At the r²SCAN with HSE06 band edges level, interstitial tungsten (Wᵢ) in hafnium zirconate [No. 2] (ordered alloy) (remark: a lower state may be missing) shows a minimum stable charge q_min of -2 e.
According to TASK on r²SCAN geometries, InSb (F-43m) with Ge replacing 6.25% of the Sb atoms (9.0×10²⁰ cm⁻³) (ordered doping with neutral centers, lattice parameters constrained to undoped r2SCAN+rVV10 values, excluding spin-orbit coupling) (remark: not checked against measurements) has an energy shift of the top of the valence band on doping, with the cores of the host atoms lined up of 0.104 eV, a spectral weight retained by the valence band edge of 99 %, a Ge contribution to the valence band maximum of 4.8 %, a change in CBM energy due to doping, with the host atom cores as reference of 0.044 eV, a spectral weight retained by the conduction band edge of 100 % and a proportion of the CBM wavefunction residing on Ge of 3.6 %.
At the r²SCAN+rVV10 level, a substrate-free HfO₂ film 6 cation layers thick, cut parallel to the (111) plane of the monoclinic P21/c crystal (unpassivated slab, 1 Si in place of Hf per 49 Å² in-plane cell, dopants in the second cation plane from the surface) (remark: this method missed its lab check) shows a segregation energy E_seg with respect to the middle of the film (negative values favor segregation) of -0.640 eV per Si.
At the HSE06 on r²SCAN geometries level, an O atom (bonded to 1 In, 1 Ga and 1 Zn; 3.49 Å from the defect) at an O vacancy (charge +2; the missing O was bonded to 3 In and 1 Zn; nearest metals Zn at 2.0 Å, In at 2.2 Å, In at 2.6 Å, Zn at 2.8 Å and In at 3.2 Å) in amorphous oxide with a metal composition of In:Ga:Zn = 2:1:2 (remark: such values missed their lab check; a learned potential made the glass) shows a ¹⁷O quadrupolar coupling constant C_Q of 5.07 MHz.
At the RPBE + harmonic transition-state theory on rescaled r²SCAN geometries and vibrations level, Arᵢ diffusion in tetragonal titanium aluminum nitride (TiAlN₂) [No. 141] (stable site: Ar in place of N, N pushed out, fastest path inside the (001) plane, 1 bar partial pressure of Ar, dilute, no compound forming) (remark: not checked against measurements; the small cell strains the interstitial, raising its energy; the small cell strains the saddle, raising its energy) shows a log10 P (permeability in atoms/m/s, T = 100 °C) of -200.1, a log10 P (permeability in atoms/m/s, T = 400 °C) of -104.2 and a log10 P (permeability in atoms/m/s, T = 800 °C) of -59.7.
According to r²SCAN-D4/SMD//B3LYP-D4, the breaking of the silicon-silicon bond in SiF₃-SiH₂OH (a molecular model of silicon) by the HF₂⁻ ion in water (3 additional explicit H₂O, etchant at 1 mol L⁻¹, associative reaction path) (remark: this method missed its lab check) has a Δ‡G at 25 °C (greatest increase from the reactants or any preceding local minimum) of 63.8 kJ mol⁻¹ and a per-bond log10 TST rate (rate in s⁻¹) for 1 M etchant at T = 25 °C of 1.6.
At the rev-vdW-DF2 level, the band of the scissor of CH2 bonded to C and Zn (one mode per cell) at the reacting site before the step ZnEt* → Zn* + Et* (earlier: ZnEt2 dissociates at its bond to Et) on bare Ir(111) (1.0 nm² cell) (remark: such values missed their lab check in r2SCAN+rVV10) shows a vibrational frequency in the harmonic approximation of 1396 cm-1.
According to rev-vdW-DF2, the band of the rock of CH3 bonded to C (mixed with the C-C stretch of CH3 bonded to C; symmetric N-C stretch of CH2 bonded to C and N; the 3rd highest in wavenumber of 7 such; one mode per cell) at the reacting site after the step O-H* + Hf(NEt2)4 → O-Hf(NEt2)3* + HNEt2 on α-cristobalite SiO2(101) with 4.9 single silanols per nm² (1.6 nm² cell) (remark: such values missed their lab check in r2SCAN+rVV10; the product may have lower forms) has a vibrational frequency in the harmonic approximation of 867 cm-1.